Relaxed structures from a DFT study of Ru substituting for Cu at the coincidence interface of Al-terminated θ-CuAl2(001) with N-terminated WC-type TaN(0001)

They can include metastable forms and reference structures, such as a clean host or a free molecule. Learned potentials proposed many of the starting structures, and made any amorphous part.

A slab (Al70Cu34N60RuTa45), relaxed in r2SCAN with the first 48 atoms held:
210
Lattice="6.0007 6.0007 0 -12.0015 6.0007 0 0 0 35.67" pbc="T T F"
Ta 0.441 1.294 13.439
Ta 2.414 3.296 13.401
Ta -6.003 5.741 13.444
Ta -8.792 6.501 13.379
Ta -3.972 7.672 13.428
Ta -4.737 10.483 13.443
Ta -2.379 2.1 13.466
Ta -5.167 2.895 13.484
Ta -0.363 4.107 13.478
Ta -3.17 4.881 13.535
Ta 4.445 5.267 13.467
Ta 1.62 6.073 13.479
Ta -1.151 6.881 13.515
Ta -6.811 8.509 13.485
Ta -2.006 9.705 13.464
N 0.851 2.896 14.829
N -1.916 3.66 14.823
N -4.884 4.519 14.79
N -7.643 5.353 14.808
N 0.045 5.705 14.819
N -10.351 6.089 14.806
N -2.757 6.54 14.824
N -5.588 7.357 14.766
N 2.057 7.645 14.844
N -8.462 8.091 14.787
N -3.585 9.213 14.848
N -1.157 0.886 14.882
N 2.834 4.846 14.869
N -6.291 10.122 14.871
N -0.752 8.518 15.038
Al -6.489 4.3 15.822
Al -5.239 8.851 15.843
Al -0.708 2.571 15.868
Al 3.184 6.413 15.864
Al -8.789 6.513 15.942
Al -2.411 8.03 15.896
Al -5.866 11.696 15.854
Al 2.431 3.262 15.98
Cu -4.394 6.072 15.993
Al 0.871 7.958 16.275
Cu -2.256 4.601 16.615
Al 0.235 5.35 16.665
Al -6.303 6.619 17.544
Al -4.516 4.263 17.617
Cu -1.063 0.654 17.703
Cu -2.762 2.56 17.84
Cu -3.429 9.233 17.809
Cu -8.434 8.206 17.868
N -1.25 0.968 6.515
N 0.751 2.969 6.51
N -2.046 3.766 6.535
N -4.841 4.563 6.535
N 2.753 4.971 6.513
N -7.643 5.363 6.508
N -0.045 5.766 6.534
N -10.449 6.167 6.499
N -2.842 6.563 6.536
N -5.645 7.365 6.512
N 1.955 7.767 6.533
N -8.447 8.169 6.498
N -0.841 8.562 6.533
N -3.644 9.365 6.512
N -6.45 10.17 6.506
Ta 0.403 1.316 7.564
Ta -2.394 2.114 7.592
Ta -5.192 2.912 7.6
Ta 2.405 3.318 7.561
Ta -0.393 4.114 7.589
Ta -3.191 4.912 7.605
Ta 4.405 5.317 7.573
Ta -5.994 5.714 7.578
Ta 1.607 6.115 7.591
Ta -8.796 6.516 7.553
Ta -1.191 6.912 7.602
Ta -3.994 7.715 7.578
Ta -6.795 8.516 7.566
Ta -1.992 9.714 7.578
Ta -4.796 10.516 7.564
N -1.177 0.893 9.141
N 0.822 2.896 9.135
N 2.827 4.899 9.139
N -7.568 5.285 9.136
N -10.377 6.09 9.124
N -5.571 7.291 9.14
N -8.372 8.095 9.124
N -3.567 9.287 9.14
N -6.373 10.092 9.134
N -1.975 3.694 9.162
N -4.768 4.488 9.163
N 0.028 5.695 9.161
N -2.766 6.486 9.165
N 2.027 7.694 9.161
N -0.768 8.487 9.161
Ta 0.423 1.292 10.541
Ta 2.426 3.295 10.534
Ta -8.775 6.49 10.524
Ta -6.774 8.494 10.546
Ta -4.773 10.489 10.542
Ta -2.374 2.093 10.571
Ta -5.172 2.892 10.581
Ta -0.375 4.093 10.568
Ta -3.172 4.889 10.588
Ta 4.429 5.293 10.554
Ta -5.972 5.692 10.555
Ta 1.628 6.094 10.569
Ta -1.17 6.891 10.585
Ta -3.97 7.686 10.554
Ta -1.968 9.687 10.557
N -1.175 0.89 11.993
N 0.82 2.891 11.978
N -1.98 3.698 12.025
N -4.779 4.498 12.026
N 2.835 4.899 11.992
N -7.58 5.293 11.98
N 0.025 5.701 12.019
N -10.387 6.095 11.968
N -2.763 6.479 12.026
N -5.59 7.309 11.982
N 2.022 7.7 12.018
N -8.379 8.103 11.964
N -0.774 8.499 12.023
N -3.571 9.29 11.986
N -6.373 10.095 11.997
Cu -10.679 7.265 17.717
Cu 2.154 6.406 18.08
Cu -0.389 3.38 18.167
Cu -6.939 3.846 18.203
Cu -6.06 9.098 18.208
Cu -3.812 6.684 18.259
Al -8.792 5.52 18.528
Al 3.865 4.61 18.908
Al -2.337 4.748 19.211
Al -1.692 7.631 19.201
Al -5.506 11.434 19.35
Al 0.291 5.624 19.506
Al 1.729 2.921 19.601
Al -4.406 2.536 19.714
Al -1.511 1.472 19.809
Al -5.581 5.419 19.805
Al -7.311 7.444 19.911
Al -4.362 8.598 19.938
Cu -0.562 3.566 20.625
Cu 2.406 6.35 20.587
Cu -9.591 6.599 20.591
Cu -6.542 3.322 20.665
Cu -3.512 6.393 20.729
Cu -6.496 9.544 20.738
Al 0.415 1.451 21.849
Al -7.598 5.406 21.76
Al 4.463 5.509 21.814
Al -2.676 2.526 21.937
Al 1.442 4.445 21.926
Al -1.515 5.522 21.925
Al -2.552 8.451 21.941
Al -4.484 10.458 21.948
Al -4.528 4.356 22.008
Al 0.386 7.389 21.969
Al -8.643 8.528 22.035
Al -5.675 7.37 22.072
Cu -0.586 3.463 23.028
Cu -6.559 3.423 23.133
Cu -3.569 6.455 23.134
Cu 2.395 6.48 23.102
Cu -9.557 6.464 23.173
Cu -6.59 9.486 23.239
Al 3.242 4.418 24.042
Al -8.595 4.357 24.072
Al -5.756 11.654 24.079
Al -1.642 1.553 24.16
Al -2.658 4.338 24.183
Al -5.661 5.494 24.229
Al 0.352 5.461 24.205
Al 1.393 2.474 24.278
Al -4.549 8.505 24.297
Al -4.625 2.423 24.402
Al -1.595 7.451 24.359
Al -7.531 7.471 24.458
Cu -0.514 3.446 25.538
Cu -6.704 3.556 25.624
Cu -3.682 6.489 25.564
Al -9.559 6.224 25.692
Al -6.8 9.753 25.802
Al 2.528 6.321 25.924
Cu -2.759 2.66 26.284
Cu 2.233 3.927 26.277
Al -0.79 0.469 26.426
Al -3.174 9.537 26.57
Al -4.57 4.369 26.723
Al -1.999 5.096 26.655
Cu 0.326 5.591 26.668
Al -6.743 5.929 26.715
Cu -5.244 8.139 26.721
Cu 1.099 1.855 26.815
Cu -1.558 7.538 26.901
Ru -8.115 7.919 27.093
Cu 0.964 7.95 27.117
Al -0.391 3.471 28.098
Al -3.661 6.761 28.081
Al -6.867 3.501 28.192
Al 4.129 4.465 28.153
Al -9.23 5.982 28.316
Al -5.205 10.101 28.376
Al -2.51 1.385 28.576
Al 2.17 2.759 28.833
Al 1.665 5.446 28.762
Al 0.111 0.748 28.937
Al -0.919 6.19 28.898
Al -6.364 7.722 28.933
Al -2.977 4.087 29.033
Al -5.407 5.25 29.445

A slab (Al70Cu35N60Ta45), relaxed in r2SCAN with the first 48 atoms held:
210
Lattice="6.0007 6.0007 0 -12.0015 6.0007 0 0 0 35.67" pbc="T T F"
Ta 0.441 1.294 13.439
Ta 2.414 3.296 13.401
Ta -6.003 5.741 13.444
Ta -8.792 6.501 13.379
Ta -3.972 7.672 13.428
Ta -4.737 10.483 13.443
Ta -2.379 2.1 13.466
Ta -5.167 2.895 13.484
Ta -0.363 4.107 13.478
Ta -3.17 4.881 13.535
Ta 4.445 5.267 13.467
Ta 1.62 6.073 13.479
Ta -1.151 6.881 13.515
Ta -6.811 8.509 13.485
Ta -2.006 9.705 13.464
N 0.851 2.896 14.829
N -1.916 3.66 14.823
N -4.884 4.519 14.79
N -7.643 5.353 14.808
N 0.045 5.705 14.819
N -10.351 6.089 14.806
N -2.757 6.54 14.824
N -5.588 7.357 14.766
N 2.057 7.645 14.844
N -8.462 8.091 14.787
N -3.585 9.213 14.848
N -1.157 0.886 14.882
N 2.834 4.846 14.869
N -6.291 10.122 14.871
N -0.752 8.518 15.038
Al -6.489 4.3 15.822
Al -5.239 8.851 15.843
Al -0.708 2.571 15.868
Al 3.184 6.413 15.864
Al -8.789 6.513 15.942
Al -2.411 8.03 15.896
Al -5.866 11.696 15.854
Al 2.431 3.262 15.98
Cu -4.394 6.072 15.993
Al 0.871 7.958 16.275
Cu -2.256 4.601 16.615
Al 0.235 5.35 16.665
Al -6.303 6.619 17.544
Al -4.516 4.263 17.617
Cu -1.063 0.654 17.703
Cu -2.762 2.56 17.84
Cu -3.429 9.233 17.809
Cu -8.434 8.206 17.868
N -1.25 0.968 6.515
N 0.751 2.969 6.51
N -2.046 3.766 6.535
N -4.841 4.563 6.535
N 2.753 4.971 6.513
N -7.643 5.363 6.508
N -0.045 5.766 6.534
N -10.449 6.167 6.499
N -2.842 6.563 6.536
N -5.645 7.365 6.512
N 1.955 7.767 6.533
N -8.447 8.169 6.498
N -0.841 8.562 6.533
N -3.644 9.365 6.512
N -6.45 10.17 6.506
Ta 0.403 1.316 7.564
Ta -2.394 2.114 7.592
Ta -5.192 2.912 7.6
Ta 2.405 3.317 7.561
Ta -0.393 4.114 7.589
Ta -3.191 4.912 7.605
Ta 4.405 5.317 7.573
Ta -5.994 5.714 7.578
Ta 1.607 6.115 7.591
Ta -8.796 6.516 7.553
Ta -1.191 6.912 7.602
Ta -3.994 7.715 7.578
Ta -6.795 8.516 7.566
Ta -1.992 9.714 7.578
Ta -4.796 10.516 7.564
N -1.177 0.893 9.141
N 0.822 2.896 9.135
N 2.827 4.899 9.139
N -7.568 5.285 9.136
N -10.377 6.09 9.124
N -5.571 7.291 9.14
N -8.372 8.095 9.124
N -3.567 9.287 9.14
N -6.373 10.092 9.133
N -1.975 3.694 9.162
N -4.768 4.488 9.163
N 0.027 5.695 9.161
N -2.765 6.486 9.165
N 2.027 7.694 9.161
N -0.768 8.487 9.162
Ta 0.423 1.292 10.541
Ta 2.426 3.294 10.534
Ta -8.775 6.49 10.524
Ta -6.774 8.494 10.546
Ta -4.773 10.489 10.542
Ta -2.374 2.093 10.57
Ta -5.172 2.892 10.581
Ta -0.375 4.094 10.568
Ta -3.172 4.889 10.588
Ta 4.429 5.293 10.554
Ta -5.972 5.692 10.555
Ta 1.628 6.094 10.569
Ta -1.17 6.891 10.585
Ta -3.97 7.686 10.554
Ta -1.968 9.687 10.557
N -1.175 0.89 11.993
N 0.82 2.891 11.978
N -1.981 3.698 12.025
N -4.779 4.498 12.026
N 2.835 4.899 11.992
N -7.58 5.293 11.98
N 0.025 5.701 12.018
N -10.387 6.095 11.968
N -2.764 6.479 12.026
N -5.59 7.309 11.982
N 2.022 7.7 12.018
N -8.379 8.103 11.964
N -0.774 8.499 12.023
N -3.571 9.291 11.986
N -6.373 10.095 11.997
Cu -10.676 7.258 17.732
Cu 2.159 6.406 18.085
Cu -0.396 3.388 18.167
Cu -6.938 3.852 18.215
Cu -6.061 9.083 18.199
Cu -3.789 6.679 18.254
Al -8.786 5.519 18.503
Al 3.87 4.609 18.875
Al -2.34 4.743 19.234
Al -1.683 7.634 19.227
Al -5.502 11.406 19.309
Al 0.302 5.639 19.526
Al 1.722 2.952 19.583
Al -4.395 2.536 19.726
Al -1.497 1.479 19.811
Al -5.555 5.423 19.813
Al -7.305 7.43 19.896
Al -4.348 8.585 19.923
Cu -9.604 6.623 20.526
Cu -0.544 3.573 20.631
Cu 2.431 6.364 20.598
Cu -6.53 3.334 20.682
Cu -6.493 9.535 20.707
Cu -3.494 6.406 20.75
Al -7.612 5.418 21.735
Al 0.398 1.453 21.838
Al 4.455 5.476 21.815
Al 1.478 4.466 21.926
Al -1.484 5.56 21.925
Al -4.464 10.448 21.869
Al -2.655 2.522 21.956
Al -4.498 4.373 22.02
Al -5.614 7.353 22.022
Al 0.432 7.402 21.981
Al -2.531 8.458 21.959
Al -8.677 8.576 21.962
Cu -0.572 3.482 23.024
Cu -6.55 3.434 23.15
Cu -9.635 6.451 23.096
Cu 2.467 6.476 23.12
Cu -3.521 6.496 23.208
Cu -6.578 9.427 23.189
Al -5.812 11.591 23.977
Al -8.599 4.412 24.055
Al 0.445 5.479 24.149
Al -2.65 4.39 24.17
Al 3.339 4.414 24.23
Al -5.63 5.54 24.209
Al -7.649 7.384 24.161
Al -1.589 1.587 24.25
Al 1.415 2.501 24.274
Al -4.525 8.548 24.266
Al -4.638 2.441 24.421
Al -1.496 7.434 24.497
Cu -0.574 3.611 25.485
Cu -6.719 3.657 25.613
Al -9.85 6.082 25.73
Cu -3.689 6.72 25.693
Al -6.637 9.477 25.796
Al 2.585 6.466 25.934
Cu -2.816 2.857 26.192
Cu 1.746 4.19 26.289
Al 5.252 6.145 26.409
Cu 0.208 6.168 26.432
Al -6.949 6.259 26.445
Cu -8.708 8.206 26.372
Al -3.142 9.489 26.526
Al -4.633 4.59 26.617
Al -2.01 5.257 26.642
Cu 0.855 1.943 26.697
Cu -1.513 7.763 27.123
Cu -5.116 8.074 27.213
Cu 1.156 8.2 27.599
Al -0.464 3.593 28.032
Al -5.189 10.435 27.981
Al -6.816 3.904 28.15
Al -2.417 1.558 28.42
Al -8.983 6.254 28.358
Al -3.434 6.706 28.417
Al 1.619 5.638 28.516
Al -7.2 8.446 28.479
Al 2.202 2.986 28.602
Al 4.244 5.023 28.709
Al -3.215 3.995 28.836
Al 0.275 0.927 28.876
Al -5.952 6.214 29.004
Al -0.873 6.211 28.953

A slab (Al70Cu34N60RuTa45), relaxed in r2SCAN with the first 48 atoms held:
210
Lattice="6.0007 6.0007 0 -12.0015 6.0007 0 0 0 35.67" pbc="T T F"
Ta 0.441 1.294 13.439
Ta 2.414 3.296 13.401
Ta -6.003 5.741 13.444
Ta -8.792 6.501 13.379
Ta -3.972 7.672 13.428
Ta -4.737 10.483 13.443
Ta -2.379 2.1 13.466
Ta -5.167 2.895 13.484
Ta -0.363 4.107 13.478
Ta -3.17 4.881 13.535
Ta 4.445 5.267 13.467
Ta 1.62 6.073 13.479
Ta -1.151 6.881 13.515
Ta -6.811 8.509 13.485
Ta -2.006 9.705 13.464
N 0.851 2.896 14.829
N -1.916 3.66 14.823
N -4.884 4.519 14.79
N -7.643 5.353 14.808
N 0.045 5.705 14.819
N -10.351 6.089 14.806
N -2.757 6.54 14.824
N -5.588 7.357 14.766
N 2.057 7.645 14.844
N -8.462 8.091 14.787
N -3.585 9.213 14.848
N -1.157 0.886 14.882
N 2.834 4.846 14.869
N -6.291 10.122 14.871
N -0.752 8.518 15.038
Al -6.489 4.3 15.822
Al -5.239 8.851 15.843
Al -0.708 2.571 15.868
Al 3.184 6.413 15.864
Al -8.789 6.513 15.942
Al -2.411 8.03 15.896
Al -5.866 11.696 15.854
Al 2.431 3.262 15.98
Cu -4.394 6.072 15.993
Al 0.871 7.958 16.275
Cu -2.256 4.601 16.615
Al 0.235 5.35 16.665
Al -6.303 6.619 17.544
Al -4.516 4.263 17.617
Cu -1.063 0.654 17.703
Cu -2.762 2.56 17.84
Cu -3.429 9.233 17.809
Cu -8.434 8.206 17.868
N -1.25 0.968 6.515
N 0.751 2.969 6.51
N -2.046 3.766 6.535
N -4.841 4.563 6.535
N 2.753 4.971 6.513
N -7.643 5.363 6.508
N -0.045 5.766 6.534
N -10.449 6.167 6.498
N -2.842 6.563 6.536
N -5.645 7.365 6.512
N 1.955 7.767 6.533
N -8.447 8.169 6.498
N -0.841 8.562 6.533
N -3.644 9.365 6.512
N -6.45 10.17 6.506
Ta 0.403 1.316 7.564
Ta -2.394 2.115 7.592
Ta -5.192 2.912 7.6
Ta 2.405 3.318 7.561
Ta -0.393 4.114 7.589
Ta -3.191 4.912 7.605
Ta 4.405 5.317 7.573
Ta -5.994 5.714 7.578
Ta 1.607 6.115 7.591
Ta -8.796 6.516 7.553
Ta -1.191 6.912 7.603
Ta -3.994 7.715 7.578
Ta -6.795 8.516 7.566
Ta -1.993 9.714 7.578
Ta -4.796 10.516 7.564
N -1.177 0.893 9.141
N 0.822 2.896 9.135
N 2.827 4.899 9.139
N -7.568 5.285 9.136
N -10.377 6.09 9.124
N -5.57 7.291 9.14
N -8.372 8.095 9.124
N -3.567 9.287 9.14
N -6.373 10.092 9.133
N -1.975 3.694 9.162
N -4.768 4.488 9.163
N 0.027 5.695 9.161
N -2.765 6.486 9.165
N 2.027 7.694 9.161
N -0.768 8.487 9.162
Ta 0.423 1.292 10.541
Ta 2.426 3.295 10.534
Ta -8.774 6.49 10.524
Ta -6.774 8.494 10.546
Ta -4.773 10.489 10.542
Ta -2.374 2.093 10.57
Ta -5.172 2.892 10.581
Ta -0.375 4.093 10.568
Ta -3.172 4.889 10.588
Ta 4.429 5.293 10.554
Ta -5.972 5.692 10.555
Ta 1.628 6.094 10.569
Ta -1.17 6.891 10.585
Ta -3.97 7.686 10.554
Ta -1.968 9.687 10.557
N -1.175 0.89 11.993
N 0.82 2.891 11.978
N -1.981 3.698 12.025
N -4.779 4.498 12.026
N 2.835 4.899 11.992
N -7.58 5.293 11.98
N 0.025 5.701 12.018
N -10.387 6.095 11.968
N -2.764 6.479 12.026
N -5.59 7.309 11.982
N 2.022 7.699 12.018
N -8.379 8.103 11.964
N -0.774 8.499 12.023
N -3.571 9.291 11.986
N -6.373 10.095 11.997
Cu -10.689 7.282 17.711
Cu 2.175 6.392 18.099
Cu -0.375 3.383 18.181
Cu -6.944 3.886 18.194
Cu -3.764 6.673 18.217
Cu -6.09 9.127 18.191
Al -8.802 5.533 18.53
Al 3.864 4.614 18.969
Al -2.327 4.708 19.24
Al -1.657 7.637 19.174
Al -5.499 11.442 19.367
Al 1.739 2.913 19.634
Al 0.316 5.629 19.554
Al -4.368 2.498 19.72
Al -1.469 1.471 19.821
Al -5.572 5.467 19.795
Al -7.309 7.45 19.903
Al -4.373 8.599 19.889
Cu -6.508 3.349 20.61
Cu 2.461 6.333 20.635
Cu -9.573 6.603 20.605
Cu -0.503 3.546 20.667
Cu -3.467 6.423 20.669
Cu -6.469 9.543 20.747
Al -7.61 5.425 21.847
Al 0.455 1.429 21.928
Al -4.429 4.332 21.895
Al -1.474 5.513 21.907
Al 4.533 5.492 21.874
Al 0.424 7.383 21.938
Al -2.551 8.513 21.87
Al -4.436 10.484 21.942
Al -2.621 2.47 21.962
Al 1.469 4.452 22.005
Al -5.576 7.417 22.014
Al -8.612 8.604 21.987
Cu -6.578 3.456 23.026
Cu -0.544 3.438 23.086
Cu -9.526 6.489 23.148
Cu -3.516 6.468 23.068
Cu 2.425 6.429 23.177
Cu -6.468 9.481 23.258
Al -5.554 5.429 24.028
Al -1.498 1.373 24.12
Al -7.464 7.342 24.079
Al -2.629 4.322 24.16
Al 3.407 4.394 24.158
Al -1.558 7.469 24.197
Al -4.597 2.406 24.331
Al 0.323 5.458 24.315
Al -4.292 8.665 24.297
Al -5.405 11.468 24.344
Al 1.507 2.398 24.459
Al -8.541 4.788 24.748
Cu -0.544 3.336 25.521
Cu -6.533 3.521 25.467
Cu -3.7 6.538 25.533
Al -6.639 9.295 25.823
Al 2.536 6.319 25.924
Cu -0.069 7.174 26.156
Al -6.248 6.434 26.317
Al -0.473 0.838 26.423
Al -4.402 4.321 26.351
Cu -2.651 2.554 26.464
Al -1.763 5.287 26.463
Cu 3.123 3.963 26.58
Al -8.798 7.202 26.561
Al -2.512 8.544 26.636
Cu 0.7 4.983 26.935
Al -4.415 10.751 27.008
Cu 1.235 2.506 27.059
Cu -4.836 8.257 27.084
Ru -7.891 4.893 27.349
Al -0.29 8.977 28.036
Cu 1.504 7.324 28.129
Al -0.756 3.397 28.234
Al -3.517 6.424 28.206
Al -7.004 10.661 28.25
Al -2.127 1.152 28.654
Al -3.557 3.613 28.736
Al -0.755 6.314 28.688
Al -6.584 7.943 28.777
Al 0.603 0.863 28.902
Al 2.124 5.111 28.924
Al -5.938 5.403 28.975
Al -9.112 8.744 28.991
Al -8.757 6.156 29.229

A slab (Al70Cu35N60Ta45), relaxed in r2SCAN with the first 48 atoms held:
210
Lattice="6.0007 6.0007 0 -12.0015 6.0007 0 0 0 35.67" pbc="T T F"
Ta 0.441 1.294 13.439
Ta 2.414 3.296 13.401
Ta -6.003 5.741 13.444
Ta -8.792 6.501 13.379
Ta -3.972 7.672 13.428
Ta -4.737 10.483 13.443
Ta -2.379 2.1 13.466
Ta -5.167 2.895 13.484
Ta -0.363 4.107 13.478
Ta -3.17 4.881 13.535
Ta 4.445 5.267 13.467
Ta 1.62 6.073 13.479
Ta -1.151 6.881 13.515
Ta -6.811 8.509 13.485
Ta -2.006 9.705 13.464
N 0.851 2.896 14.829
N -1.916 3.66 14.823
N -4.884 4.519 14.79
N -7.643 5.353 14.808
N 0.045 5.705 14.819
N -10.351 6.089 14.806
N -2.757 6.54 14.824
N -5.588 7.357 14.766
N 2.057 7.645 14.844
N -8.462 8.091 14.787
N -3.585 9.213 14.848
N -1.157 0.886 14.882
N 2.834 4.846 14.869
N -6.291 10.122 14.871
N -0.752 8.518 15.038
Al -6.489 4.3 15.822
Al -5.239 8.851 15.843
Al -0.708 2.571 15.868
Al 3.184 6.413 15.864
Al -8.789 6.513 15.942
Al -2.411 8.03 15.896
Al -5.866 11.696 15.854
Al 2.431 3.262 15.98
Cu -4.394 6.072 15.993
Al 0.871 7.958 16.275
Cu -2.256 4.601 16.615
Al 0.235 5.35 16.665
Al -6.303 6.619 17.544
Al -4.516 4.263 17.617
Cu -1.063 0.654 17.703
Cu -2.762 2.56 17.84
Cu -3.429 9.233 17.809
Cu -8.434 8.206 17.868
N -1.25 0.969 6.515
N 0.751 2.969 6.51
N -2.046 3.766 6.535
N -4.841 4.563 6.535
N 2.753 4.971 6.513
N -7.643 5.363 6.508
N -0.045 5.766 6.534
N -10.449 6.167 6.499
N -2.842 6.562 6.536
N -5.645 7.365 6.512
N 1.955 7.767 6.533
N -8.447 8.169 6.498
N -0.841 8.562 6.533
N -3.644 9.365 6.512
N -6.45 10.17 6.506
Ta 0.403 1.316 7.564
Ta -2.394 2.114 7.592
Ta -5.192 2.912 7.6
Ta 2.404 3.318 7.561
Ta -0.393 4.114 7.589
Ta -3.191 4.912 7.605
Ta 4.405 5.317 7.573
Ta -5.994 5.714 7.578
Ta 1.607 6.115 7.591
Ta -8.796 6.516 7.553
Ta -1.191 6.912 7.603
Ta -3.994 7.715 7.578
Ta -6.795 8.516 7.566
Ta -1.993 9.714 7.578
Ta -4.796 10.516 7.564
N -1.177 0.893 9.141
N 0.822 2.896 9.135
N 2.827 4.899 9.139
N -7.568 5.285 9.136
N -10.377 6.09 9.124
N -5.57 7.291 9.14
N -8.372 8.095 9.124
N -3.567 9.287 9.14
N -6.373 10.093 9.133
N -1.975 3.694 9.162
N -4.768 4.488 9.163
N 0.027 5.695 9.161
N -2.766 6.486 9.165
N 2.027 7.694 9.161
N -0.768 8.487 9.162
Ta 0.423 1.292 10.541
Ta 2.426 3.295 10.534
Ta -8.774 6.49 10.524
Ta -6.774 8.494 10.546
Ta -4.773 10.489 10.542
Ta -2.374 2.093 10.57
Ta -5.172 2.892 10.581
Ta -0.375 4.093 10.568
Ta -3.172 4.889 10.588
Ta 4.429 5.293 10.554
Ta -5.972 5.692 10.555
Ta 1.628 6.094 10.569
Ta -1.17 6.891 10.585
Ta -3.97 7.686 10.554
Ta -1.968 9.687 10.557
N -1.175 0.89 11.993
N 0.82 2.891 11.978
N -1.98 3.698 12.025
N -4.779 4.498 12.026
N 2.835 4.899 11.992
N -7.58 5.293 11.98
N 0.025 5.701 12.019
N -10.387 6.095 11.968
N -2.764 6.479 12.026
N -5.59 7.309 11.982
N 2.022 7.7 12.018
N -8.379 8.103 11.964
N -0.774 8.499 12.023
N -3.571 9.29 11.986
N -6.373 10.095 11.997
Cu -10.684 7.286 17.729
Cu 2.171 6.39 18.098
Cu -0.387 3.39 18.177
Cu -6.939 3.871 18.195
Cu -3.773 6.678 18.226
Cu -6.08 9.12 18.193
Al -8.788 5.526 18.517
Al 3.876 4.619 18.948
Al -2.34 4.715 19.242
Al -1.668 7.636 19.188
Al -5.494 11.436 19.346
Al 1.73 2.96 19.619
Al 0.299 5.642 19.554
Al -4.389 2.49 19.711
Al -1.48 1.473 19.818
Al -5.572 5.459 19.793
Al -7.296 7.452 19.897
Al -4.364 8.61 19.902
Cu -6.523 3.348 20.615
Cu 2.454 6.325 20.629
Cu -9.578 6.632 20.552
Cu -0.527 3.557 20.661
Cu -3.478 6.422 20.687
Cu -6.476 9.55 20.746
Al -7.615 5.422 21.799
Al 0.437 1.444 21.895
Al -4.447 4.333 21.906
Al -1.488 5.518 21.917
Al 4.521 5.499 21.882
Al 0.411 7.386 21.941
Al -2.562 8.513 21.898
Al -4.45 10.486 21.937
Al -2.64 2.48 21.955
Al 1.45 4.456 22.006
Al -5.581 7.404 22.013
Al -8.626 8.611 21.977
Cu -6.591 3.46 23.038
Cu -0.564 3.451 23.08
Cu -9.541 6.499 23.087
Cu -3.528 6.463 23.089
Cu 2.408 6.437 23.165
Cu -6.5 9.463 23.251
Al -1.526 1.401 24.109
Al -5.551 5.409 24.06
Al -7.476 7.295 24.078
Al -2.642 4.325 24.197
Al 3.371 4.393 24.151
Al -1.568 7.466 24.213
Al -4.622 2.414 24.337
Al 0.313 5.475 24.319
Al -4.375 8.599 24.337
Al -5.456 11.501 24.275
Al 1.471 2.396 24.395
Al -8.579 4.626 24.474
Cu -0.543 3.364 25.515
Cu -6.585 3.549 25.512
Cu -3.68 6.494 25.547
Al -6.669 9.307 25.792
Al 2.536 6.338 25.902
Cu -0.07 7.195 26.171
Al -6.183 6.466 26.343
Al -0.486 0.843 26.39
Al -4.433 4.288 26.416
Cu -2.634 2.563 26.47
Al -1.778 5.256 26.535
Al -8.785 7.225 26.495
Cu 3.139 4.014 26.581
Al -2.452 8.455 26.694
Al -4.402 10.791 26.805
Cu 1.255 2.514 26.979
Cu 0.709 5.005 26.957
Cu -4.79 8.341 27.018
Cu -7.914 4.873 27.172
Cu 1.576 7.307 28.104
Al -0.255 8.941 28.12
Al -0.686 3.354 28.24
Al -3.589 6.426 28.216
Al -6.925 10.654 28.235
Al -2.047 1.126 28.653
Al -0.737 6.345 28.7
Al -6.506 7.957 28.697
Al 0.77 0.778 28.776
Al -3.485 3.594 28.782
Al 2.201 5.095 28.902
Al -9.069 8.707 28.891
Al -5.936 5.328 28.98
Al -8.56 6.138 29.168
